1. ordered In0.75Ga0.25Se in P3m1: PBE+D3(BJ) lattice constant a 3.961 Å, lattice constant c 16.71 Å
2. W4GaS8 in F-43m: GGA-PBE (remark: without LO-TO splitting) highest zone-center phonon frequency 443 cm⁻¹
3. TiSn2Se6, As replacing Se (next to 3 Sn) in a sheet, site fraction 1/18: MACE-MPA-0 (machine-learned potential) substitution energy 1.3 eV
4. CaTe2 in Pa-3, As substituting for Te, 1 in 16: mBJ net spin moment of the cell 1 μB, largest spin moment on one atom 0.325 μB
5. ordered AlP0.5As0.5 in R3m: HSE06@PBE calculated band gap 2.1 eV
6. FeB-type YPt, (010)-oriented surface, slab thickness = 6.7 Å: PW91 work function 3.2 eV
7. Zr5ScGaTe2 in Amm2: r²SCAN density 6.981 g/cm³, mean distance to the nearest neighbour 2.851 Å, lattice constant a 3.943 Å, lattice constant b 13.17 Å, lattice constant c 7.569 Å, mean distance from Sc to its 11 nearest neighbours 3.122 Å
8. Bi2S3, Sb substituting for S (3-fold site) in a sheet, 1 in 18: LDA (remark: doubtful: it includes the strain energy of another functional's geometry) substitution energy 2.0 eV
9. CsCl-type CoSi, (110)-oriented surface, slab thickness = 5.9 Å: GGA-PBE work function 4.9 eV [experimental value: CoSi (P213): work function 4.87 eV (polycrystal)]
10. Cd6S5Se in Cm: vdW-DF volume 28 Å³ per atom
11. ordered In0.5Al0.5P0.5Sb0.5 in P3m1, (11-20)-oriented surface, slab thickness = 8.5 Å: GGA-PBEsol mean distance to the nearest neighbour 2.463 Å, distance between the film's outermost nuclei 7.214 Å, shortest distance between two atoms 2.310 Å
12. LuZrAu4 in C2/m, (100)-oriented surface, slab thickness = 4.4 Å: r²SCAN calculated band gap 0.0 eV
13. Cs2FI in P4/mbm, Te replacing I, site fraction 1/8: r²SCAN substitution energy 2.3 eV
14. C40 VSi2, (0001)-oriented surface, slab thickness = 4.2 Å: GGA-PBEsol work function 4.2 eV [experimental value: VSi2 (P6222): work function 3.2 eV (298 K)]
15. TiWCr2C2 in P4mm: GGA-PBEsol lattice constant a 3.021 Å, lattice constant c 7.005 Å, density 9.344 g/cm³, mean distance to the nearest neighbour 1.980 Å, shortest distance between two atoms 1.908 Å
16. Al3P2As in P3m1: HSE calculated band gap 2.0 eV
17. ordered RbBr0.5I0.5 in P4/mmm: GGA-PBEsol lattice constant a 5.016 Å, lattice constant c 7.094 Å, density 3.515 g/cm³, mean distance to the nearest neighbour 3.547 Å, shortest distance between two atoms 3.547 Å
18. ordered CdZr0.5Ti0.5O3 in R3: GGA-PBEsol mean electronic relative permittivity 5.689, long-wavelength refractive index (mean over directions) 2.385, birefringence (extraordinary less ordinary index) -0.078
19. ordered Zr0.5Hf0.5SSe in P-3m1, neutral S on the Se site, 24-site supercell: r²SCAN0 calculated widest gap near the Fermi level 1.891 eV, calculated gap between filled and empty levels 1.891 eV
20. nisbite (NiSb2): GGA-PBEsol density of states within about 0.4 eV of the Fermi level 0.432 states/eV per atom
21. wurtzite ZnSe in P63mc, (11-20)-oriented surface, slab thickness = 8.0 Å: PBE+D3(BJ) (remark: doubtful: it includes the strain energy of another functional's geometry) surface energy 0.5 J/m² [experimental value: ZnSe (F-43m): surface energy 0.6 J/m² ((110) face, fracture energy, fracture experiments)]
22. Zr3Ti4N7 in Immm: GGA-PBEsol density of states within about 0.4 eV of the Fermi level 0.393 states/eV per atom
23. GeAsSe, 2D sheet: GGA-PBE electron affinity 3.7 eV
24. CuHg3S4 in Pmm2, Ga replacing Hg (site 2 of 2), dopant: Ga, 16.7%: GGA-PBE (remark: doubtful: the average over energy may be far from the value at the Fermi level itself, and can even change the other way) density of states within about 0.4 eV of the Fermi level 0.246 states/eV per atom
25. Be2Cd2Se3Te in Pmm2: GGA-PBE volume 24 Å³ per atom
26. ordered PtS0.4Se1.6 in P-3m1: GFN1-xTB (tight binding) density of states within about 0.4 eV of the Fermi level 0.323 states/eV per atom
27. pyrite-type SiP2, (001)-oriented surface, slab thickness = 11.4 Å: r²SCAN work function 5.0 eV
28. BiCrS2Br2 in Pmm2, 2D sheet, 1-layer slab: r²SCAN (remark: doubtful) ionization potential 6.7 eV
29. HfWMo2SeTe7 in Pm: LDA (remark: doubtful: it includes the strain energy of another functional's geometry) energy of mixing from W2Mo2SeTe7 and Hf2Mo2SeTe7 in the Pm structure 6.154 meV/atom
30. CsTlSnCl6 in F-43m: GGA-PBEsol highest zone-centre vibration of the computed cell 296.7 cm⁻¹
31. matlockite-type SrFBr in P4/nmm, (100) surface, 8.4 Å film: GGA-PBEsol mean distance to the nearest neighbour 2.630 Å, distance between the film's outermost nuclei 6.558 Å, shortest distance between two atoms 2.373 Å
32. BiSbI6 in R3: PET-MAD-S 1.6+D3(BJ) (machine-learned potential) shear modulus (Hill average) 7.19 GPa, Young's modulus (Hill average) 17.85 GPa, highest zone-centre vibration of the computed cell 154.1 cm⁻¹, energy of mixing from BiI3 and SbI3 in the R-3 structure -0.603 meV/atom, Poisson's ratio (Hill average) 0.241